Calculated properties

* romarchite (tin(II) oxide), Er at the Sn position: DD-RSH-CAM (remark: a further charge may be stable; this method missed its lab check) upper limit of the stable charge-state range 1 e, lowest stable charge state 0.00 e
* ordered InAs0.25P0.75 (P-43m), Mg interstitial, ordered phase of the alloy: HSE06 (remark: a further charge may be stable; a lower state may be missing; this method missed its lab check) upper limit of the stable charge-state range 2 e, lowest stable charge state 0.00 e
* rhombohedral yttrium oxide fluoride, H interstitial: HSE06 (remark: a lower state may be missing) upper limit of the stable charge-state range 1 e, lowest stable charge state -1 e
* zinc-blende AlAs (F-43m), Ta on Al's site: DD-RSH-CAM upper limit of the stable charge-state range 2 e, lowest stable charge state 0.00 e
* ordered Hf0.5Zr0.5O2 (Cmmm), Y at the Hf position: DD-RSH-CAM (remark: a lower state may be missing; the carriers may be the host's own; a charge may not be stable; a further charge may be stable; this method missed its lab check) upper limit of the stable charge-state range 1 e
* 1T-hafnium(IV) sulfide, N at the S position: HSE06 (remark: a further charge may be stable; not checked against measurements) upper limit of the stable charge-state range 0.00 e, lowest stable charge state -1 e
* anatase TiO2 (I41/amd), Ta on Ti's site: DD-RSH-CAM (remark: a further charge may be stable; this method missed its lab check) upper limit of the stable charge-state range 1 e, lowest stable charge state 0.00 e
* GeAsSe (Pnna), C interstitial: HSE06 (remark: a lower state may be missing; a further charge may be stable; this method missed its lab check) upper limit of the stable charge-state range 1 e, lowest stable charge state -2 e